Formula; Space group; Case; Functional; Remark; Result
FeCo3PdNi3; P-4m2, tetragonal; under uniaxial strain of -2.4% in the [001] direction; DFT (LDA); -; "N(E) within ~0.2 eV of EF 1.162 states/eV per atom; spin polarization P close to the Fermi level -63.07 %; max. atomic spin moment ms 2.502 μB"
Nb3Fe3Ga2C2; P-4m2, tetragonal; -; DFT-PBE; -; "N(E) within ~0.2 eV of EF 0.710 states/eV per atom; spin polarization P close to the Fermi level -49.34 %; max. atomic spin moment ms 2.044 μB"
Sb2S2Te; I4/mmm, tetragonal; external pressure of 1.5 GPa; PBE+D3(BJ); doubtful; N(E) within ~0.2 eV of EF 0.119 states/eV per atom
NiCu2Al; Cmmm, orthorhombic; under biaxial strain of +3% in the (010) plane; LAK; -; "N(E) within ~0.2 eV of EF 0.524 states/eV per atom; mean carrier speed at the Fermi energy 4.830 10⁵ m/s"